Simulation summary

TiCrC2 (R-3m), neutral Cr-site vacancy (VCr), supercell size: 28 atoms | GGA-PBEsol | near-Fermi-level density of states (DOS, window half-width ≈ 0.4 eV): 0.494 states/eV per atom
Zr3VO8 (Immm), (001) facet, 3.4 Å thick film | GGA-PBE | WF: 5.32 eV
Ti3AlC (R-3m), B substituting for C, 1 in 7 | r²SCAN | near-Fermi-level density of states (DOS, window half-width ≈ 0.4 eV): 0.604 states/eV per atom
ScNi2Si2 (I4/mmm), neutral antisite Si on the Ni sublattice (SiNi), vs. pure elements, 25 atoms/cell | GGA-PBE | E_form: 1.16 eV
Mg2AsH (P4/mmm), Te substituting for As, 1 in 8 | GGA-PBEsol | lattice parameter a: 4.229 Å | c: 3.697 Å | doped-site bond distance d_avg, averaged over the 8 nearest neighbours: 2.946 Å | per-atom volume change ΔV/V0: 2.800 %
Hf2ZrSe6 (C2/m), isolated sheet, 1 monolayer | PBE+D3(BJ) | cleavage energy: 0.43 J/m²
rocksalt ScN (Fm-3m), (110) facet, 7.9 Å thick film | GGA-PBEsol | WF: 3.21 eV
Fe2Ni3 (R-3m) | LDA | near-Fermi-level density of states (DOS, window half-width ≈ 0.4 eV): 1.315 states/eV per atom | degree of spin polarisation around EF: -43.32 % | largest single-site spin moment (m_max): 2.489 Bohr magnetons